First-principles data

With r2SCAN with spin-orbit coupling, we obtain for tetragonal Ga2GeSe (I-42d, #122) (temperature: 300, doping: 20) a transport effective mass of electrons for n = 10²⁰ cm⁻³ at room temperature of 0.17 m_0, a peak thermoelectric power factor (PF) for electrons at room temperature with a constant relaxation time of 10 fs of 0.9 μW/(cm K²), a doping-optimised n-type power factor along the most favourable axis at room temperature for a 10 fs scattering time of 0.9 μW/(cm K²), a hole m*_cond at p = 10²⁰ cm⁻³ and 300 K of 0.60 m_0, a maximum p-type power factor at room temperature (τ = 10 fs) of 14.5 μW/(cm K²) and a maximum p-type power factor along the best axis at room temperature (τ = 10 fs) of 15.1 μW/(cm K²).
With r2SCAN with spin-orbit coupling, we obtain for tetragonal AgCuZnSiTe4 (I-4, #82) (temperature: 300, doping: 20) a transport effective mass of electrons for n = 10²⁰ cm⁻³ at room temperature of 0.27 m_0, a peak thermoelectric power factor (PF) for electrons at room temperature with a constant relaxation time of 10 fs of 5.1 μW/(cm K²), a doping-optimised n-type power factor along the most favourable axis at room temperature for a 10 fs scattering time of 5.7 μW/(cm K²), a hole m*_cond at p = 10²⁰ cm⁻³ and 300 K of 0.57 m_0, a maximum p-type power factor at room temperature (τ = 10 fs) of 5.1 μW/(cm K²) and a maximum p-type power factor along the best axis at room temperature (τ = 10 fs) of 5.2 μW/(cm K²).